ordered Ba0.8Ca0.2Te (R-3m) by SCAN (remark: doubtful: it includes the strain energy of another functional's geometry) => energy of formation -1.99 eV per atom
Ni7Mn (P-6m2) by MACE-MPA-0 (machine-learned potential) => energy of formation -0.04 eV per atom
BiIn2LaSe4 (P2/m) by MACE-MPA-0 (machine-learned potential) => energy of formation -0.86 eV per atom
Cu3As (Pm-3n) by MS-PBEl => energy of formation 0.08 eV per atom [observed: Cu3As (phase not stated): formation enthalpy = -2.8 kcal/mol (298 K)]
ordered InTe0.5S0.5 (P4/mmm) by MACE-MPA-0 (machine-learned potential) => energy of formation -0.30 eV per atom
TiPdAu (I4mm) by r²SCAN => energy of formation -0.64 eV per atom
Ti3N (P6_322) by MACE-MPA-0 (machine-learned potential) => energy of formation -0.99 eV per atom
Pb2Ru (P4/mmm) by SCAN (remark: doubtful: it includes the strain energy of another functional's geometry) => energy of formation 0.27 eV per atom
Al2YInN4 (P3m1) by MACE-MPA-0 (machine-learned potential) => energy of formation -0.93 eV per atom
Fe3MoB4 (Pm) by GGA-PBEsol => energy of formation -0.42 eV per atom
Co5Fe4 (I4/mmm) by GGA-PBEsol => energy of formation 0.01 eV per atom
InSeO3F (P-1) by GGA-PBEsol => energy of formation -1.44 eV per atom
GaAlBP3 (Imm2) by MACE-MPA-0 (machine-learned potential) => energy of formation -0.27 eV per atom
Ba3GaAlSn2 (Imm2) by vdW-DF-cx (remark: doubtful: it includes the strain energy of another functional's geometry) => energy of formation -0.62 eV per atom
PtSn2TaSe8 (P3m1) by r2SCAN+rVV10 => energy of formation -0.53 eV per atom
V2WC (Cmcm) by SCAN (remark: doubtful: it includes the strain energy of another functional's geometry) => energy of formation -0.27 eV per atom
In5Ru4Fe (P4/mmm) by GGA-PBEsol => energy of formation 0.13 eV per atom
Ni2Pt3Co2 (I4mm) by r²SCAN => energy of formation -0.08 eV per atom
SnSr3S (Pm-3m) by PBEsol+SOC => energy of formation -1.10 eV per atom
Ga6O (R-3m) by DFT-LDA (remark: doubtful: it includes the strain energy of another functional's geometry) => energy of formation -0.36 eV per atom
TiCaF6 (R-3) by SevenNet-l3i5 (machine-learned potential) => energy of formation -3.70 eV per atom
Cu7Nb (Fm-3m) by HSE (remark: doubtful) => energy of formation 0.24 eV per atom
AuRhTa (I4mm) by MACE-MPA-0 (machine-learned potential) => energy of formation -0.38 eV per atom
Nb3Co4B5C2 (Cmcm) by GGA-PBE => energy of formation -0.32 eV per atom